Calculated properties

According to r²SCAN, LiZr4Zn7 (P2/m, No. 10) has a G of 63 GPa and a Young's modulus of 157 GPa.
According to r²SCAN+rVV10, Ac2SiCl2 (P-3m1, No. 164) has a net magnetization of 0.00 Bohr magnetons per atom.
According to r²SCAN, the (001) Fe2CoAu surface (P4/nmm, No. 129) (slab: large) has an adsorption energy E_ads of F at the r2SCAN level of 0.57 eV.
According to r²SCAN, Ni2PtB3 (Cmcm, No. 63) has a ρ_calc of 10.69 g cm⁻³, an energy above the convex hull of competing phases of 166 meV atom⁻¹, a cohesive energy of 5.66 eV per atom and a DOS(E_F) of 0.29 per eV per atom.
According to r²SCAN, SnB6 (R-3m) has a V/N of 12.0 A^3/atom.
At the r²SCAN level, Ta3Co2Ni4 (I4/mmm) shows a bulk modulus of 222 GPa.
As measured, Rb2Si4O9 (amorphous) has a shear modulus of 18.2 GPa. According to r²SCAN, Rb2Si4O9 (P6_3/m, No. 176) has a G of 71 GPa and a Young's modulus of 173 GPa.
At the HSE level, CaBi2S4 (R-3m, No. 166) shows a V/N of 27.6 A^3/atom.